Simulation summary

At the r2SCAN+rVV10 level, tetragonal InGaP2(100) [zincblende (110)] with a tetragonal SnO2(100) overlayer shows a work of separation per unit area of 1.17 J/m^2, a minimum distance across the interface d_min of 1.67 angstrom and an interface dipole potential of 0.359 eV. At the r2SCAN+rVV10 level, cubic TaN(100) with a CsCl-type VTc(100) overlayer shows a work of separation per unit area of 5.68 J/m^2, a minimum distance across the interface d_min of 1.96 angstrom and a Φ(VTc) − Φ(TaN) of 0.874 eV. At the r2SCAN+rVV10 level, oP10-CrB4(001) with a cubic ScB12(111) overlayer shows a work of separation per unit area of 4.79 J/m^2, a minimum distance across the interface d_min of 1.73 angstrom and a Φ(ScB12) − Φ(CrB4) of 1.01 eV. At the DFT-r2SCAN level, Nb on AlP(001) shows an interfacial energy per unit area (γ_int) of -0.282 J/m^2. According to r2SCAN+rVV10 with HSE06 band edges, P63/mmc Ta4AlC3(0001) on Pbam Bi2Al4O9(100) (remark: this method failed a lab check: a barrier's change between two metals on one substrate) has a φ_Bn of 2.25 eV and a φ_Bp of 1.61 eV. At the r2SCAN+rVV10 with HSE06 band edges level, Fm-3m Au(111) on I-42d ZnSiAs2(110), fit 2 (remark: this method failed a lab check: a barrier's change between two metals on one substrate) shows a φ_Bn of 1.09 eV and a φ_Bp of 0.601 eV. At the r2SCAN with HSE06 band edges level, MgTa in contact with Al2O3 (remark: a learned potential made the glass; doubtful) shows a φ_Bp of 4.88 eV. At the DFT-r2SCAN level, the (113) surface of YCu6Ge2 in P4/mmm shows an E_surf of 1.29 J/m^2. According to r2SCAN+rVV10 with HSE06 band edges, P63mc ZnO(10-10) on P63mc GaN(10-10) has a valence band offset E_v(ZnO) − E_v(GaN) of -0.740 eV and a conduction band offset E_c(ZnO) − E_c(GaN) of -1.42 eV. In experiments on the interface of GaN with ZnO, the valence band offset is 0.8 eV (GaN's edge is the higher, (0001) face, after Ar+ sputtering, metallic Ga clusters present) and the conduction band offset is 0.8 eV (GaN's edge is the higher, film, ZnO grown by plasma-enhanced MBE, XPS/UPS). According to r2SCAN+rVV10, cubic HoTl(110) with a B2 TmTl(110) overlayer, coincidence cell 2 has a work of separation per unit area of 1.90 J/m^2, a minimum distance across the interface d_min of 3.05 angstrom and a Φ(TmTl) − Φ(HoTl) of 0.0269 eV. According to r2SCAN+rVV10, B3 BeTe(110) with a cubic K2O(111) overlayer has a work of separation per unit area of 0.211 J/m^2, a minimum distance across the interface d_min of 3.52 angstrom and an interface dipole potential of -1.31 eV. At the r2SCAN+rVV10 with HSE06 band edges level, tetragonal BaO2(001)/tetragonal CuInS2(101), coincidence cell 3 shows a valence band offset E_v(BaO2) − E_v(CuInS2) of -0.901 eV and a conduction band offset E_c(BaO2) − E_c(CuInS2) of 1.77 eV. According to r2SCAN+rVV10, hexagonal ZnS(10-10) [4H polytype] with a tetragonal YSi2(001) overlayer (remark: this method failed a lab check: work of separation) has a work of separation per unit area of 0.744 J/m^2. At the HSE06+SOC level, the In0.0625Al0.375Ga0.5625As–AlAs heterointerface, coherently strained to (001)-oriented GaAs shows a conduction band offset E_c(AlAs) − E_c(In0.0625Al0.375Ga0.5625As) of -0.169 eV, a valence band offset E_v(In0.0625Al0.375Ga0.5625As) − E_v(AlAs) of 0.401 eV, a calculated energy gap of In0.0625Al0.375Ga0.5625As of 1.74 eV and a calculated energy gap of AlAs of 1.97 eV. At the r2SCAN+rVV10 level, tetragonal CuBSe2(110) with a trigonal MgBe2N2(10-11) overlayer, coincidence cell 2 shows a work of separation per unit area of 0.320 J/m^2, a minimum distance across the interface d_min of 2.67 angstrom and an interface dipole potential of 0.0298 eV. According to r2SCAN+rVV10, Pmmn TaNi3(010) on Fm-3m MnO(100) has a minimum distance across the interface d_min of 2.06 angstrom and an interface dipole potential of 1.03 eV. According to r2SCAN+rVV10, I41/a SrWO4(001) on Pnma Sb2Se3(100) has a work of separation per unit area of 0.270 J/m^2, a minimum distance across the interface d_min of 2.83 angstrom and an interface dipole potential of 0.179 eV. According to DFT-r2SCAN, calcium nickel phosphide (Ca2Ni6P5) in #59 has a heat of formation of -0.68 eV atom⁻¹. At the r2SCAN+rVV10 level, R-3c AlF3(0001) on R-3m Ba3V2O8(0001), fit 2 shows a work of separation per unit area of 0.191 J/m^2, a minimum distance across the interface d_min of 2.93 angstrom and an interface dipole potential of 0.0501 eV. At the r2SCAN with HSE06's edges level, Pt2Si in I4/mmm shows a r2SCAN electron SBH in contact with GaN(10−10) using band edges from HSE06 of 1.65 eV and a p-type Schottky barrier height on GaN(10−10) (r2SCAN with HSE06 band edges) of 1.55 eV. According to r2SCAN+rVV10 with HSE06 band edges, orthorhombic Sb2Se3(100)/tetragonal MgSiAs2(101) has a valence band offset E_v(Sb2Se3) − E_v(MgSiAs2) of -0.594 eV and a conduction band offset E_c(Sb2Se3) − E_c(MgSiAs2) of -1.01 eV. According to DFT-r2SCAN, Gd3Os intermetallic in #62 has a V/N of 27.3 Å3/atom. At the DFT-r2SCAN level, Zr2Ru5SiB2 in P4/mbm shows a W_adh with Cu(111) (DFT, r²SCAN) of 3.27 J/m^2 and a wetting ratio with the copper (111) surface calculated using the r²SCAN meta-GGA of 1.042. At the DFT-r2SCAN level, FeHf in contact with ZrO2 (remark: a learned potential made the glass; this method failed a lab check: effective work function on HfO₂) shows an effective metal work function of 3.76 eV.